Computed values

1. gas-phase dissociation RuCpMe → RuMe + Cp: r2SCAN-D4//ωB97X-D3(BJ) (remark: not checked against measurements) D_0 3.79 eV
2. gas-phase dissociation SbEt → Sb + C2H5: ωB97M-V//ωB97X-D3(BJ) (remark: not checked against measurements) D_0 1.94 eV